DFT results

When AgPdLa (P-62m, #189) is calculated with r2SCAN, the states at the Fermi level is 0.53 per eV per atom. We ran r2SCAN on LaRh6SiAs3 (P-6m2) and found that its states at the Fermi level is 0.48 per eV per atom. We ran r2SCAN on Pd<sub>3</sub>NiTi<sub>2</sub>ZrAs<sub>4</sub> (Pm, #6) and found that its states at the Fermi level is 0.14 per eV per atom. We ran r2SCAN on YGa (Pm-3m) and found that its states at the Fermi level is 0.38 per eV per atom. We ran r2SCAN on β-yttrium trialuminide and found that its states at the Fermi level is 0.31 per eV per atom. We ran r2SCAN on Ga<sub>2</sub>Ta<sub>5</sub>Sb (Fmmm, #69) and found that its states at the Fermi level is 0.52 per eV per atom. We ran r2SCAN+rVV10 on In<sub>3</sub>Sb<sub>2</sub> (P-3m1, #164) and found that its states at the Fermi level is 0.33 per eV per atom. When Ti<sub>8</sub>SrS<sub>16</sub> (P-3m1, #164) is calculated with r2SCAN+rVV10, the states at the Fermi level is 0.43 per eV per atom.